First-principles data

compound  space group  case  method  result
HfZrTi₂Ge₂Si₆  #5  -  DFT (PBEsol)  density of states within about 0.4 eV of the Fermi level 0.353 states/eV per atom
Si₂GeSn  #160  +2.4% uniaxial strain along [1-100]  PET-MAD-S 1.6 (machine-learned potential)  energy relative to the unstrained cell 3.844 meV/atom; uniaxial stress, positive in tension 2.157 GPa